Computed values

- tetragonal KSmSe$_4$ in No. 125: DFT-PBE ΔE$_f$ -1.17 eV/atom
- Ca4EuO5 in I4/mmm: DFT-r2SCAN crystal density 4.55 g/cc, energy relative to competing phases 26 meV per atom, cohesive energy of the solid 5.63 eV/atom, total DOS at the Fermi energy 0.08 per eV per atom